## Fe<sub>8</sub>Al<sub>3</sub> (space group R-3m)
r2SCAN meta-GGA results
remark: elastically unstable
density: 6.55 g/cm3

## Ba<sub>2</sub>Ag<sub>4</sub>SnSb<sub>3</sub> (space group P-4m2)
r2SCAN+rVV10 results
density: 7.42 g/cm3

## SrSnGe<sub>2</sub>S<sub>6</sub> (space group C2/c)
r2SCAN+rVV10 results
density: 3.60 g/cm3

## GeS (germanium monosulfide) (space group P4/nmm)
r2SCAN+rVV10 results
density: 4.21 g/cm3
experiment: GeS (amorphous): density = 3.31 g/cm³ (red-brown form, specific gravity)

## Ce<sub>6</sub>RuBr<sub>10</sub> (space group P-1)
r2SCAN+U results
density: 4.73 g/cm3

## Zr4CoGa (space group P4/mcc)
r2SCAN meta-GGA results
remark: elastically unstable
density: 7.02 g/cm3

## Sc<sub>3</sub>Co (space group Pnma)
r2SCAN meta-GGA results
density: 3.95 g/cm3

## Fe<sub>5</sub>Se<sub>4</sub> (space group I4/m)
r2SCAN meta-GGA results
density: 6.44 g/cm3